First-principles data

1. SiC in P3m1, Nb substituting for Si (site 3 of 5), 1 in 35: HSE06 calculated widest gap near the Fermi level 2.295 eV, calculated gap between filled and empty levels 0.000 eV, net spin moment of the cell 1 μB, largest spin moment on one atom 0.558 μB; vs lab value: undoped SiC (hexagonal, P63mc): band gap = 3.26 eV